Computed values

DFT-PBEsol gives a step running parallel to [011] on Al-terminated (100) terraces of NiAl (#221) (most stable PBEsol step-edge termination at mid-range chemical potentials (least coordinated atom: Al, CN 7), Al-deficient by 1 per step repeat unit referenced to crystal plus terraces, without reconstruction, 1 layer high, derived from the (3 -1 1) vicinal face with 6.1 Å terraces, atom considered: Al with CN 10 at cutoff radius 2.98 Å) an atomic shift from the bulk-truncated position perpendicular to the vicinal plane (positive toward the vacuum) of 0.05 Å and an average bond length change relative to bulk of 0.3 %.
ωB97M-V//ωB97X-D3(BJ) predicts that the reaction Pb(OH)₃(g) + e⁻ → Pb(OH)₂(g) + OH⁻(g) (remark: not checked against measurements) has a thermochemical onset at 0 K of -0.82 eV.